Within r2SCAN+SOC, monoclinic ZrTa5Ru6 [P2/m, #10] is found to have a calculated band gap of 0.00 eV.
rhombohedral BaHfP2 [R-3m, #166] was studied in HSE06 hybrid DFT, where its calculated band gap equals 0.00 eV.
rhombohedral AlSiTe [R-3m, #166] was studied in HSE06 hybrid DFT, where its calculated band gap equals 1.50 eV.
A sheet of Hf3VTe8 [R-3m] (2 layers) was studied in HSE06+D3(BJ), where its calculated band gap equals 0.00 eV.
tetragonal RbLiCdSe2 [I-4m2, #119] was studied in HSE06 hybrid DFT, where its calculated band gap equals 2.46 eV.
tetragonal Zr2Ti2CuAg [P4mm, #99] was studied in r2SCAN meta-GGA, where its calculated band gap equals 0.00 eV.
Within DFT (PBEsol), the (110) surface of CoNi2B [Cmcm] (5.2 Å film) is found to have a calculated band gap of 0.00 eV.
the monoclinic RuAsTe(001) surface [P2_1/c, #14] (11.7 Å thin film) was studied in optB88-vdW, where its calculated band gap equals 0.00 eV.
An ultrathin sheet of monoclinic VSnPt2Se8 [C2/m, #12] (1-layer) was studied in HSE06 hybrid DFT (remark: doubtful), where its calculated band gap equals 0.55 eV.
Within HSE06 hybrid DFT, the orthorhombic Ag7Cu(100) surface [Cmmm, #65] (15.5 Å thin film) is found to have a calculated band gap of 0.00 eV.
the hexagonal Ru2CoCu(11-20) surface [P-6m2, #187] (6.5 Å thin film) was studied in HSE06 hybrid DFT, where its calculated band gap equals 0.00 eV.
the trigonal RbMgSbBr6(11-20) surface [P312, #149] (3.5 Å thin film) was studied in r2SCAN meta-GGA (remark: doubtful: the cell's symmetry or starting geometry may have kept it from a lower structure), where its calculated band gap equals 2.39 eV.
Within r2SCAN meta-GGA, monoclinic Ba2CaCdTi2Se8 [Pm, #6] is found to have a calculated band gap of 1.52 eV.
Within r2SCAN meta-GGA, the double perovskite Y2CoMnO6(010) surface (11.1 Å thin film) (remark: doubtful) is found to have a calculated band gap of 0.54 eV.
Within PBEsol+D3(BJ), In2TeSe [P2/m] (remark: doubtful: the gap is so narrow that the bands may be crossed or inverted) is found to have a calculated band gap of 0.14 eV.
Within r2SCAN meta-GGA, a (311) slab of cubic Te (tellurium) [Pm-3m, #221] (9.5 Å thin film) is found to have a calculated band gap of 0.00 eV. Experiment gives bulk Te (P3121) a band gap of 0.34 eV (crystalline Te).